## TlEr3(C2O4)2(HPO3)4·8H2O in P1
DFT-r2SCAN results
density: 3.68 g/cm³
energy above competing phases: 140 meV/atom

## MgCd3Se4-on-GaIn3As4 stack (GaIn3As4 strain +0%, cation-first sequence)
VASP (PBE) results
remark: positive if it keeps its carrier in the second material
valence band offset: 1.22 eV
conduction band offset: 0.0495 eV